Computed values

Compound & Symmetry & System & Method & Remark & Result \\
\hline
24R-carborundum & - & Cu incorporated on the Si sublattice (CuSi) (site 5 of 8), x_Cu = 12.5% & r²SCAN+D3(BJ)-ATM & doubtful & net spin magnetic moment per cell 0.120 Bohr magnetons; highest spin magnetic moment among all atomic sites 0.042 Bohr magnetons \\
BaHfAs2O8 & C2/m & - & DFT (r2SCAN) & - & E_f -2.47 eV/atom \\
YInSe3 & R3m & - & rVV10 & - & calculated direct gap E_g,dir 0.620 eV \\
TiTa₅Al₂C₄ & P3̄m1, trigonal & neutral Al monovacancy (VAl), 48 atoms per supercell & hybrid DFT (HSE06) & - & near-Fermi-level density of states (DOS, window half-width ≈ 0.4 eV) 0.259 states/eV per atom \\
Pt7Ni & Fm-3m & neutral O interstitial, 32-atom cell, from the pure elements & DFT (r2SCAN) & doubtful: the cells may be in different spin or electronic states, so their differences needn't come from the stated change & energy of formation 0.52 eV \\
La₂Pt₄Zn₃Al & P4̄m2, tetragonal & neutral Zn monovacancy (VZn) (5-fold site), 30 atoms per supercell & hybrid DFT (HSE06) & - & near-Fermi-level density of states (DOS, window half-width ≈ 0.4 eV) 0.434 states/eV per atom \\
OsRuRh₈ & P2/m, monoclinic & - & optB88-vdW & - & near-Fermi-level density of states (DOS, window half-width ≈ 0.4 eV) 1.219 states/eV per atom \\
SrPb₂Se₃ & Immm, orthorhombic & - & GLLB-SC & - & directionally averaged hole effective mass (harmonic mean) 0.297 m0 \\
Ti3NbNi4 & I4mm & - & hybrid DFT (HSE06) & - & near-Fermi-level density of states (DOS, window half-width ≈ 0.4 eV) 0.541 states/eV per atom; mixing energy relative to TiNi and NbNi in the P4/nmm structure -29.47 meV/atom \\
ScZr₂InN & P4/mmm, tetragonal & neutral Sc-on-Zr antisite defect (ScZr), 30-atom supercell, elemental reference states & MACE-MPA-0 (machine-learned potential) & - & energy of formation -0.32 eV \\
Fe6Ga & C2/m & - & vdW-DF2 & - & net magnetization 1.82 μ_B/atom \\
BaCuSb & P63/mmc & (11-20) surface, 9.1 Å film & r²SCAN+D3(BJ) & - & ionization potential (IP) 3.38 eV \\
NaTl₂AlF₆(110) & Fm3̄m, cubic & 8.8 Å thick layer & HSEsol+SOC & doubtful: it includes the strain energy of another functional's geometry & surface formation energy 0.34 J/m² \\
ZrPtPd₂ & Cmcm, orthorhombic & - & DFT (r2SCAN) & - & near-Fermi-level density of states (DOS, window half-width ≈ 0.2 eV) 0.271 states/eV per atom \\
Y₂Ga₂S & C2/m, monoclinic & - & DFT (PBEsol) & - & atomic volume 20.4 Å³ per atom \\
Nb₂WMoSe₈ & P6̄m2, hexagonal & neutral W-on-Nb antisite defect (WNb), 36 atoms per supercell & r²SCAN+D3(BJ)-ATM & - & near-Fermi-level density of states (DOS, window half-width ≈ 0.4 eV) 0.367 states/eV per atom \\
NiAgZn4 & - & (100) film, about 13 Å thick ({001} on the underlying tetragonal axes), with Li for the outermost Zn & hybrid DFT (HSE06) & - & near-Fermi-level density of states (DOS, window half-width ≈ 0.2 eV) 0.302 states/eV per atom \\
SiBiTe₃ & - & neutral Te monovacancy (VTe) in a sheet, 30 atoms per supercell & hybrid DFT (HSE06) & - & ionization potential (IP) 5.57 eV \\
RuCoCu2Al6 & P3m1 & - & hybrid DFT (HSE06) & - & near-Fermi-level density of states (DOS, window half-width ≈ 0.4 eV) 0.306 states/eV per atom \\
Hf₆TeS & I222, orthorhombic & - & hybrid DFT (HSE06) & - & calculated band gap 0.00 eV \\
YbAl₂Ge₂ & P3̄m1, trigonal & neutral Al self-interstitial (Alᵢ), 30 atoms per supercell & DFT (r2SCAN) & doubtful & near-Fermi-level density of states (DOS, window half-width ≈ 0.4 eV) 1.500 states/eV per atom \\
As₂S₂Se & - & P incorporated on the As sublattice (PAs) (site 2 of 2) in a sheet, 1-in-8 replacement & hybrid DFT (HSE06) & doubtful & electron affinity 3.28 eV \\
InAl₃GaP₃As₂ & Cm, monoclinic & - & PET-MAD-S 1.6 (machine-learned potential) & - & E_f -0.57 eV/atom \\
rhombohedral cadmium metastannate & - & As incorporated on the O sublattice (AsO), 1-in-24 replacement & DFT-LDA & doubtful: it includes the strain energy of another functional's geometry & substitutional energy 6.03 eV \\